Simulation summary

Within DD-RSH-CAM, K_Y in Y3Al5O12 garnet is found to have an emission width at 300 K (electron capture at charge -1) of 0.81 eV. Within DD-RSH-CAM, C_i in ferroelectric LiTaO3 (space group R3c) (remark: a lower state may be missing; a charge may not be stable; this method missed its lab check on levels) is found to have an emission width at 300 K (hole capture at charge -1) of 0.85 eV. Ta on Si's site in ZrSiO4 (space group I41/amd) was studied in DFT-HSE06 (remark: this method missed its lab check on levels), where its emission width at 300 K (hole capture at charge 0) equals 0.74 eV. Within DD-RSH-CAM, Re_Cd in wurtzite CdSe is found to have an emission width at 300 K (hole capture at charge 0) of 0.38 eV. Within DD-RSH-CAM, Na_Ga in gallium aluminum phosphide Ga3AlP4 (space group P-43m) (chemically ordered alloy) is found to have an emission width at 300 K (electron capture at charge -1) of 0.33 eV. Within DD-RSH-CAM, Er_Ba in rhombohedral BaTiO3 (remark: this method missed its lab check on levels) is found to have an emission width at 300 K (hole capture at charge 0) of 0.76 eV. Interstitial P in Mg3CdTe4 (space group P-43m) (an ordered alloy) was studied in DD-RSH-CAM (remark: a lower state may be missing; a charge may not be stable; this method missed its lab check on levels), where its emission width at 300 K (electron capture at charge 0) equals 0.34 eV. Vanadium incorporated on the Sc sublattice in scandium aluminum nitride ScAl7N8 (space group Cm) (chemically ordered alloy) was studied in DFT-HSE06 (remark: this method missed its lab check on levels), where its emission width at 300 K (electron capture at charge +1) equals 0.67 eV.